Simulation summary

r2SCAN+U fit to orders run on Mn₃NiAc₄O₁₂ in R3̄ finished: magnon bandwidth W from a fit to the energies of magnetic configurations = 322 meV, Weiss constant from a fit to ordered spin states = 839 K, Curie temperature TC in the mean-field approximation (energy-mapping method) = 865 K, spin-wave stiffness D from energy mapping = 119 meV Å²
r2SCAN+U fit to orders run on V3O5 in Cmcm finished: magnon bandwidth W from a fit to the energies of magnetic configurations = 323 meV, Weiss constant from a fit to ordered spin states = 337 K, Curie temperature TC in the mean-field approximation (energy-mapping method) = 385 K, spin-wave stiffness D from energy mapping = 92 meV Å² [expt.: V3O5 (C2/c): Curie-Weiss temperature -97 K (fit above the metal-insulator transition)]
r2SCAN+rVV10 fit to orders run on VSBr in P21/m finished: magnon bandwidth W from a fit to the energies of magnetic configurations = 514 meV, Weiss constant from a fit to ordered spin states = 1094 K, mean-field magnetic transition temperature from exchange constants fitted to the energies of spin configurations = 1094 K
r2SCAN+U fit to orders run on V₃NbO₈ in C2 finished: magnon bandwidth W from a fit to the energies of magnetic configurations = 143 meV, Weiss constant from a fit to ordered spin states = 195 K, Curie temperature TC in the mean-field approximation (energy-mapping method) = 219 K, spin-wave stiffness D from energy mapping = 150 meV Å²
r2SCAN+U fit to orders run on Mn₂F₇ in Cmmm finished: magnon bandwidth W from a fit to the energies of magnetic configurations = 80 meV, Weiss constant from a fit to ordered spin states = 226 K, magnon speed from a fit to the energies of magnetic configurations = 4.2 km/s, molecular-field Néel point (fit to ordered spin states) = 274 K